crystal  symmetry  case  method  result
RhBO3  R-3c, #167  temperature: 300  DFT-r2SCAN  4-phonon to total scattering rate ratio for heat-carrying modes (phonon BTE, r2SCAN, 300 K) 3 %; Λ50 at room temperature (phonon BTE, r2SCAN) 153.9 nm
PbGa2O4  Ama2, #40  temperature: 300  DFT-r2SCAN  4-phonon to total scattering rate ratio for heat-carrying modes (phonon BTE, r2SCAN, 300 K) 32 %; Λ50 at room temperature (phonon BTE, r2SCAN) 3.9 nm
KIrS2  R-3m  temperature: 300  DFT-r2SCAN  4-phonon to total scattering rate ratio for heat-carrying modes (phonon BTE, r2SCAN, 300 K) 18 %; Λ50 at room temperature (phonon BTE, r2SCAN) 61.5 nm
Ra2IBrF2  P4mm, #99  temperature: 300  DFT-r2SCAN  4-phonon to total scattering rate ratio for heat-carrying modes (phonon BTE, r2SCAN, 300 K) 17 %; Λ50 at room temperature (phonon BTE, r2SCAN) 9.3 nm
AlRhO3  P63/mmc, #194  temperature: 300, grain: 20  DFT-r2SCAN  4-phonon to total scattering rate ratio for heat-carrying modes (phonon BTE, r2SCAN, 300 K) 2 %; Λ50 at room temperature (phonon BTE, r2SCAN) 118.4 nm
OsAsP  P2/m  temperature: 300  DFT-r2SCAN  4-phonon to total scattering rate ratio for heat-carrying modes (phonon BTE, r2SCAN, 300 K) 2 %; Λ50 at room temperature (phonon BTE, r2SCAN) 108.7 nm
SrTh2N2F4  I4/mmm  temperature: 300  r2SCAN+rVV10  4-phonon to total scattering rate ratio for heat-carrying modes (phonon BTE, r2SCAN, 300 K) 6 %; Λ50 at room temperature (phonon BTE, r2SCAN) 23.0 nm
RaPtF6  R-3, #148  temperature: 300  DFT-r2SCAN  4-phonon to total scattering rate ratio for heat-carrying modes (phonon BTE, r2SCAN, 300 K) 15 %; Λ50 at room temperature (phonon BTE, r2SCAN) 13.6 nm
MgNb2O4  Pmma, #51  temperature: 300  DFT-r2SCAN  4-phonon to total scattering rate ratio for heat-carrying modes (phonon BTE, r2SCAN, 300 K) 3 %; Λ50 at room temperature (phonon BTE, r2SCAN) 39.4 nm
PdPt2S6  P-3m1, #164  temperature: 300  r2SCAN+rVV10  4-phonon to total scattering rate ratio for heat-carrying modes (phonon BTE, r2SCAN, 300 K) 6 %; Λ50 at room temperature (phonon BTE, r2SCAN) 232.3 nm
STO  Ima2, #46  temperature: 300, grain: 20  DFT-r2SCAN  4-phonon to total scattering rate ratio for heat-carrying modes (phonon BTE, r2SCAN, 300 K) 16 %; Λ50 at room temperature (phonon BTE, r2SCAN) 2.1 nm
Pd3P2S8  P-3m1  -  r2SCAN+rVV10  4-phonon to total scattering rate ratio for heat-carrying modes (phonon BTE, r2SCAN, 300 K) 8 %; largest principal value of the lattice thermal conductivity tensor at room temperature from r²SCAN with van der Waals interactions 3.0 W/m-K